Simulation summary

formula; space group; method; result
Ta2VMo; #225; DFT (r2SCAN); "absorptive part of the interband relative permittivity at 0.5 eV 71; absorptive part of the interband relative permittivity at 0.75 eV 47; absorptive part of the interband relative permittivity at 1 eV 58; absorptive part of the interband relative permittivity at 1.25 eV 40; absorptive part of the interband relative permittivity at 1.5 eV 23; absorptive part of the interband relative permittivity at 2 eV 17"
TaPd9Sb2; P4/mmm; DFT (r2SCAN); "absorptive part of the interband relative permittivity at 0.5 eV 45; absorptive part of the interband relative permittivity at 0.75 eV 42; absorptive part of the interband relative permittivity at 1 eV 36; absorptive part of the interband relative permittivity at 1.25 eV 30; absorptive part of the interband relative permittivity at 1.5 eV 33; absorptive part of the interband relative permittivity at 2 eV 31"
Y6GeBi2Te3; C2/m; r2SCAN+rVV10; "absorptive part of the interband relative permittivity at 3 eV 9.4; absorptive part of the interband relative permittivity at 5 eV 10"
Y8IrIn2; #12; DFT (r2SCAN); "absorptive part of the interband relative permittivity at 3 eV 10; absorptive part of the interband relative permittivity at 5 eV 5.8"
SrMg2Ag3; #191; DFT (r2SCAN); "absorptive part of the interband relative permittivity at 0.5 eV 45; absorptive part of the interband relative permittivity at 0.75 eV 57; absorptive part of the interband relative permittivity at 1 eV 35; absorptive part of the interband relative permittivity at 1.25 eV 15; absorptive part of the interband relative permittivity at 1.5 eV 10; absorptive part of the interband relative permittivity at 2 eV 3.6"
Pt2Cu3Au; #123; DFT (r2SCAN); "absorptive part of the interband relative permittivity at 0.5 eV 48; absorptive part of the interband relative permittivity at 0.75 eV 32; absorptive part of the interband relative permittivity at 1 eV 30; absorptive part of the interband relative permittivity at 1.25 eV 27; absorptive part of the interband relative permittivity at 1.5 eV 24; absorptive part of the interband relative permittivity at 2 eV 15"
Cu3Au3Ga2; R32; DFT (r2SCAN); "absorptive part of the interband relative permittivity at 0.5 eV 45; absorptive part of the interband relative permittivity at 0.75 eV 39; absorptive part of the interband relative permittivity at 1 eV 25; absorptive part of the interband relative permittivity at 1.25 eV 31; absorptive part of the interband relative permittivity at 1.5 eV 40; absorptive part of the interband relative permittivity at 2 eV 28"
Ca6Bi2ON; #225; DFT (r2SCAN); "absorptive part of the interband relative permittivity at 0.5 eV 22; absorptive part of the interband relative permittivity at 0.75 eV 7.3; absorptive part of the interband relative permittivity at 1 eV 2.7; absorptive part of the interband relative permittivity at 1.25 eV 3.5; absorptive part of the interband relative permittivity at 1.5 eV 3.2; absorptive part of the interband relative permittivity at 2 eV 0.52"
SrCuAu4Zn2; #166; DFT (r2SCAN); "absorptive part of the interband relative permittivity at 0.5 eV 36; absorptive part of the interband relative permittivity at 0.75 eV 48; absorptive part of the interband relative permittivity at 1 eV 39; absorptive part of the interband relative permittivity at 1.25 eV 32; absorptive part of the interband relative permittivity at 1.5 eV 28; absorptive part of the interband relative permittivity at 2 eV 16"
ScZrCu6; Pmm2; DFT (r2SCAN); "absorptive part of the interband relative permittivity at 3 eV 13; absorptive part of the interband relative permittivity at 5 eV 13"
YbOs2P2; #139; DFT (r2SCAN); "absorptive part of the interband relative permittivity at 0.5 eV 28; absorptive part of the interband relative permittivity at 0.75 eV 39; absorptive part of the interband relative permittivity at 1 eV 27; absorptive part of the interband relative permittivity at 1.25 eV 18; absorptive part of the interband relative permittivity at 1.5 eV 16; absorptive part of the interband relative permittivity at 2 eV 11"
Pt2AuIn4; R-3m; DFT (r2SCAN); "absorptive part of the interband relative permittivity at 0.5 eV 72; absorptive part of the interband relative permittivity at 0.75 eV 47; absorptive part of the interband relative permittivity at 1 eV 35; absorptive part of the interband relative permittivity at 1.25 eV 18; absorptive part of the interband relative permittivity at 1.5 eV 12; absorptive part of the interband relative permittivity at 2 eV 9.4"
Ti5Rh2In4; #55; DFT (r2SCAN); "absorptive part of the interband relative permittivity at 3 eV 14; absorptive part of the interband relative permittivity at 5 eV 13"
Nb2Ga5; #127; DFT (r2SCAN); "absorptive part of the interband relative permittivity at 0.5 eV 38; absorptive part of the interband relative permittivity at 0.75 eV 44; absorptive part of the interband relative permittivity at 1 eV 41; absorptive part of the interband relative permittivity at 1.25 eV 37; absorptive part of the interband relative permittivity at 1.5 eV 29; absorptive part of the interband relative permittivity at 2 eV 24"
Sc4IrGa3; #25; DFT (r2SCAN); "absorptive part of the interband relative permittivity at 0.5 eV 69; absorptive part of the interband relative permittivity at 0.75 eV 57; absorptive part of the interband relative permittivity at 1 eV 29; absorptive part of the interband relative permittivity at 1.25 eV 24; absorptive part of the interband relative permittivity at 1.5 eV 20; absorptive part of the interband relative permittivity at 2 eV 15"
CrMn5Fe2; #139; DFT (r2SCAN); "absorptive part of the interband relative permittivity at 0.5 eV 32; absorptive part of the interband relative permittivity at 0.75 eV 25; absorptive part of the interband relative permittivity at 1 eV 30; absorptive part of the interband relative permittivity at 1.25 eV 36; absorptive part of the interband relative permittivity at 1.5 eV 38; absorptive part of the interband relative permittivity at 2 eV 31"